crystal, case, method, remark, result
α-cristobalite SiO2(101) with 4.9 single silanols per nm², "band of the O-H stretch of OH bonded to Si (one mode per cell) at the reacting site after the step O-HfCl3* + H2O → O-HfCl2(OH)* + HCl (earlier: HfCl4 binds at O-H and loses Cl as HCl), 1.6 nm² cell", PBEsol, the product may have lower forms, mean length of the stretching bonds 0.975 Å
(2×1) Si(001) with H termination everywhere else, "band of the symmetric Si-H stretch of SiH3 bonded to Si (2 modes per cell) at the reacting site after the step Si2H6(g) → SiH3* + SiH3* (at the two atoms of one dimer (bare Si and bare Si)), A_cell = 2.4 nm²", r²SCAN+rVV10, the product may have lower forms, mean length of the stretching bonds 1.486 Å; Cartesian force constant between the bond's two atoms (along the bond) 16.5 eV/Å²